{"compound": "Cu3Au-type TiPt₃", "system": "aluminum substituting for platinum, 1 in 24", "method": "r2SCAN meta-GGA", "substitution energy E_sub [eV]": 0.26}
{"compound": "In₂TeS₄", "space_group": "I4/m", "system": "(100) face, 7.3 Å film", "method": "GGA-PBEsol", "E_surf [J/m^2]": 0.25}
{"compound": "Rb₂AgRhCl₆", "space_group": "P-3m1", "method": "r2SCAN meta-GGA", "a-axis lattice constant [angstrom]": 7.013, "c-axis length [angstrom]": 6.631, "D_calc [g/cm^3]": 3.494, "average nearest-neighbor distance [angstrom]": 2.614, "smallest interatomic separation [angstrom]": 2.368}
{"compound": "Hf₄NbS₁₀", "space_group": "C2/m", "method": "rev-vdW-DF2", "N(E) within ~0.4 eV of E_F [states/eV per atom]": 0.279}
{"compound": "CrB-type niobium monoboride", "space_group": "Cmcm", "system": "platinum substituting for niobium, 1 in 14", "method": "DFT-LDA", "N(E) within ~0.4 eV of E_F [states/eV per atom]": 0.319}
{"compound": "Ca₂CuFeO₃S", "space_group": "P4/nmm", "system": "(100) face, 3.7 Å film", "method": "HSE06 hybrid DFT", "remark": "doubtful: the run may have ended in a false, metastable or unconverged electronic or spin state", "computed E_gap [eV]": 0.00}
{"compound": "FeSi", "system": "(110) film, about 14 Å thick, with Ru for the outermost Fe", "method": "rev-vdW-DF2", "E_vac − E_F [eV]": 5.09}
{"compound": "Li₂RaGeSe₄", "space_group": "I-42m", "system": "neutral vacancy on the radium sublattice, 32-atom cell", "method": "r2SCAN meta-GGA", "highest spin magnetic moment among all atomic sites [μ_B]": 0.127}
{"compound": "CsCaSbBr₆", "space_group": "P312", "system": "(11-20) face, 11.0 Å film", "method": "r2SCAN+SOC", "remark": "doubtful: it includes the strain energy of another functional's geometry", "E_surf [J/m^2]": 0.18}
{"compound": "Y₂ZnIn", "system": "thin (110)-oriented layer, about 10 Å thick, with Pb for the outermost In", "method": "HSE06 hybrid DFT", "N(E) within ~0.2 eV of E_F [states/eV per atom]": 0.380}
{"compound": "Li₂MnTeO₆", "space_group": "C2", "method": "GGA-PBEsol", "computed E_gap [eV]": 1.00}
{"compound": "SrRhO₆I", "space_group": "P312", "system": "(11-20) face, 5.2 Å film", "method": "GGA-PBEsol", "computed E_gap [eV]": 0.70}
{"compound": "MgHfPt₂Sb₂", "space_group": "I-42d", "method": "r2SCAN+SOC", "remark": "doubtful: it includes the strain energy of another functional's geometry", "formation enthalpy [eV atom⁻¹]": -0.94}
{"compound": "PdIn", "space_group": "Pm-3m", "system": "cobalt substituting for palladium, 1 in 16", "method": "GGA-PBEsol", "N(E) within ~0.4 eV of E_F [states/eV per atom]": 0.380, "DOS spin polarization near E_F [%]": -6.16, "total magnetization of the cell [μ_B]": 0.554, "highest spin magnetic moment among all atomic sites [μ_B]": 0.745}
{"compound": "WMo", "space_group": "Fd-3m", "system": "(111) surface, 3.6 Å film", "method": "DFT-LDA", "N(E) within ~0.2 eV of E_F [states/eV per atom]": 2.012}
{"compound": "Li₁₁MgNi₄Ag₂", "space_group": "Cm", "method": "HSE06 hybrid DFT", "remark": "doubtful: it includes the strain energy of another functional's geometry", "Mg₆Ni₂Ag–Li₆Ni₂Ag mixing energy (P-3m1 endmembers as reference) [meV atom⁻¹]": -3.229}
{"compound": "SrZnSi", "space_group": "P6₃/mmc", "method": "HSE06 hybrid DFT", "computed E_gap [eV]": 0.00}
{"compound": "Ba₈Sr₆Ir", "space_group": "R-3", "system": "neutral carbon interstitial, 30-atom cell", "method": "rev-vdW-DF2", "N(E) within ~0.4 eV of E_F [states/eV per atom]": 1.217}
{"compound": "Fr₂HgF₂Cl₂", "space_group": "I4/mmm", "system": "(100) face, 12.4 Å film", "method": "HISS", "computed E_gap [eV]": 4.25}
{"compound": "Ta2NbW2Mo2", "space_group": "Amm2", "method": "GGA-PBEsol", "compression modulus [GPa]": 255}
{"compound": "alpha-PbO2-type germania", "system": "bismuth substituting for germanium, 1 in 8", "method": "vdW-DF2", "computed largest spacing between adjacent energy levels near the Fermi level [eV]": 0.650, "computed ε(lowest unoccupied) − ε(highest occupied) [eV]": 0.000, "lab value": "undoped GeO2 (rutile, P42/mnm): band gap 4.68 eV"}
{"compound": "YSiTe₃", "space_group": "P-31m", "method": "MACE-MPA-0+D3(BJ) (machine-learned potential)", "remark": "without LO-TO splitting", "maximum zone-center phonon frequency (no LO-TO splitting) [1/cm]": 499}
{"compound": "Ir₅Al₆", "space_group": "C2/m", "method": "r2SCAN meta-GGA", "N(E) within ~0.4 eV of E_F [states/eV per atom]": 0.237}
{"compound": "delta-gallium(II) selenide", "space_group": "P6₃mc", "system": "atomically thin sheet, 2 layers", "method": "r2SCAN+D3(BJ)", "electron affinity (EA) [eV]": 3.66, "lab value": "GaSe (phase not stated): electron affinity 3.35 eV"}
{"compound": "SrB2C2", "space_group": "I4/mcm", "method": "GGA-PBEsol", "harmonic average of the effective mass of holes over crystal directions [m₀]": 0.513, "G_Hill [GPa]": 96.82, "isotropic Young's modulus in the Voigt–Reuss–Hill (VRH) scheme [GPa]": 234.5, "C11 [GPa]": 383.9, "C12 [GPa]": 196.5, "C13 [GPa]": 26.09}
{"compound": "Mn₄Al₃", "space_group": "I4/mmm", "method": "GGA-PBEsol", "N(E) within ~0.2 eV of E_F [states/eV per atom]": 0.732, "G_Hill [GPa]": 120.4, "isotropic Young's modulus in the Voigt–Reuss–Hill (VRH) scheme [GPa]": 298.2, "C11 [GPa]": 311.3, "C12 [GPa]": 143.7, "C13 [GPa]": 146.6}
{"compound": "CoAg₃Al₃", "space_group": "R3m", "system": "(11-20) face, 7.1 Å film", "method": "GGA-PBEsol", "E_vac − E_F [eV]": 4.33}
{"compound": "Hf₂Pt₂AlSb", "space_group": "I-42d", "method": "GGA-PBEsol", "mean atomic volume [A^3/atom]": 20.1}
{"compound": "Rb2Cs2Au8AsP3", "space_group": "C222", "method": "GGA-PBEsol", "mean atomic volume [A^3/atom]": 32.0}
{"compound": "La₃Sb₂S", "space_group": "P-3m1", "system": "(10-10) face, 7.7 Å film", "method": "GGA-PBEsol", "computed E_gap [eV]": 0.00}
{"compound": "Sc₄Pt₂AgZn", "space_group": "R-3m", "system": "(11-20) face, 11.6 Å film", "method": "HSE06 hybrid DFT", "computed E_gap [eV]": 0.00}
{"compound": "MgAg₅Ga₆", "space_group": "C2/m", "method": "PET-OMAD-S (machine-learned potential)", "mean atomic volume [A^3/atom]": 16.7}